Calculated properties

r²SCAN run on orthorhombic La1 N3 W1 (space group Pmc2_1, No. 26) finished: lowest optical phonon at the zone centre (negative if imaginary) = -63.17 cm⁻¹, mean electronic relative permittivity = 11.23, long-wavelength refractive index (mean over directions) = 3.352
r²SCAN run on Sc2TiN3 (space group I4/mmm) finished: lowest optical phonon at the zone centre (negative if imaginary) = 245.8 cm⁻¹
PBEsol run on orthorhombic Cd1 N1 Zr2 (space group Cmcm, No. 63) finished: lowest optical phonon at the zone centre (negative if imaginary) = 64.06 cm⁻¹
PBEsol run on rhombohedral H4 Te1 Y2 (space group R-3m, No. 166) finished: lowest optical phonon at the zone centre (negative if imaginary) = 111.8 cm⁻¹
MACE-MPA-0 (machine-learned potential) run on orthorhombic Co1 Cu1 Ti1 W1 (space group Pmmm, No. 47), uniaxial ε_[001] = +2%, ε_⊥ = 0 finished: lowest optical phonon at the zone centre (negative if imaginary) = 66.00 cm⁻¹
PBEsol run on hexagonal Ag3 Ru1 (space group P-6m2, No. 187) finished: lowest optical phonon at the zone centre (negative if imaginary) = 51.93 cm⁻¹
CHGNet 0.3.0 (machine-learned potential) run on L12 TiPd3 (space group Pm-3m) finished: lowest optical phonon at the zone centre (negative if imaginary) = 75.77 cm⁻¹
N12 run on hexagonal Ag2 Li2 Se1 Te1 (space group P-6m2, No. 187) finished: lowest optical phonon at the zone centre (negative if imaginary) = -65.27 cm⁻¹
r2SCAN+D3(BJ) run on 1T-TaS2, under biaxial strain of +2.4% in the (0001) plane finished: lowest optical phonon at the zone centre (negative if imaginary) = 199.6 cm⁻¹
HSE06 run on tetragonal Ba1 Co1 P2 Pt1 (space group I-4m2, No. 119) finished: lowest optical phonon at the zone centre (negative if imaginary) = 82.86 cm⁻¹
r²SCAN run on K2InGaH4 (space group Amm2) finished: lowest optical phonon at the zone centre (negative if imaginary) = 74.41 cm⁻¹
PBEsol run on rhombohedral Ge1 O6 Ti1 Zn2 (space group R3, No. 146) finished: lowest optical phonon at the zone centre (negative if imaginary) = 101.9 cm⁻¹
AM05 run on tetragonal Ni1 W2 (space group I4/mcm, No. 140) finished: lowest optical phonon at the zone centre (negative if imaginary) = 99.89 cm⁻¹
PBEsol run on rhombohedral Ag4 Ba1 Sb2 (space group R-3m, No. 166), fixed SrAg4Sb2 cell finished: lowest optical phonon at the zone centre (negative if imaginary) = 43.27 cm⁻¹
SevenNet-l3i5 (machine-learned potential) run on PtAg3 (space group Pm-3m), at 4 GPa finished: lowest optical phonon at the zone centre (negative if imaginary) = 118.6 cm⁻¹
PBEsol run on orthorhombic Al2 Cu1 Ru1 (space group Cmmm, No. 65) finished: lowest optical phonon at the zone centre (negative if imaginary) = 136.6 cm⁻¹, electron-phonon coupling constant λ = 0.263, electrons' mean free path at 300 K = 12.01 nm
PBEsol run on tetragonal Al1 Cu2 Mg8 Zn1 (space group P422, No. 89), ε_[001] = +0.5%, uniaxial finished: lowest optical phonon at the zone centre (negative if imaginary) = 100.4 cm⁻¹
PBEsol run on Sc3Co2Ga (space group P4/mmm), -1.2% uniaxial strain along [001] finished: lowest optical phonon at the zone centre (negative if imaginary) = 97.66 cm⁻¹
r²SCAN run on Zr4Si2CN (space group P-3m1), -0.75% biaxial strain in the (0001) plane finished: lowest optical phonon at the zone centre (negative if imaginary) = 86.16 cm⁻¹
r²SCAN run on tetragonal Al2 Ga2 In1 P5 (space group I-4m2, No. 119), fixed InGa2Al2As5 cell finished: lowest optical phonon at the zone centre (negative if imaginary) = 71.15 cm⁻¹
PBEsol run on CrB-type ScSi finished: lowest optical phonon at the zone centre (negative if imaginary) = 187.6 cm⁻¹
PBEsol run on cubic Mn1 Mo2 Ti1 (space group F-43m, No. 216) finished: lowest optical phonon at the zone centre (negative if imaginary) = 230.3 cm⁻¹
PET-MAD-S 1.6 (machine-learned potential) run on matlockite-type BaFCl (space group P4/nmm, No. 129), shear strain of +1.2% between the [001] and [110] directions finished: lowest optical phonon at the zone centre (negative if imaginary) = 80.41 cm⁻¹
r²SCAN run on orthorhombic Al2 Co1 Y1 (space group Cmcm, No. 63), ε_[100] = +0.5%, uniaxial finished: lowest optical phonon at the zone centre (negative if imaginary) = 113.6 cm⁻¹
HSE06 run on triclinic Al1 Mg1 Se1 Te3 Tl1 (space group P1, No. 1) finished: lowest optical phonon at the zone centre (negative if imaginary) = 51.35 cm⁻¹
MACE-MPA-0 (machine-learned potential) run on rhombohedral Cu1 Si1 Sr2 (space group R3m, No. 160) finished: lowest optical phonon at the zone centre (negative if imaginary) = 77.89 cm⁻¹
EAM (force field) run on hexagonal Al1 Ti2 (space group P6_3/mmc, No. 194) finished: lowest optical phonon at the zone centre (negative if imaginary) = -67.05 cm⁻¹
rVV10 run on alpha-N (space group Pa-3, No. 205), 4.5 GPa (remark: doubtful: two programs disagree under rVV10) finished: lowest optical phonon at the zone centre (negative if imaginary) = 37.98 cm⁻¹
PBEsol run on rhombohedral Ga1 In1 N4 Y2 (space group R3m, No. 160), ε_[11-20] = +2.4%, uniaxial finished: lowest optical phonon at the zone centre (negative if imaginary) = 38.73 cm⁻¹
HSEsol run on SnZrBr6 (space group R-3) finished: lowest optical phonon at the zone centre (negative if imaginary) = 35.61 cm⁻¹
HSE06 run on orthorhombic Al1 As3 Ga3 P1 (space group Amm2, No. 38) finished: lowest optical phonon at the zone centre (negative if imaginary) = 65.60 cm⁻¹
PET-MAD-S 1.6 (machine-learned potential) run on tetragonal Ag1 Bi1 F4 (space group I4_1/amd, No. 141) finished: lowest optical phonon at the zone centre (negative if imaginary) = 70.77 cm⁻¹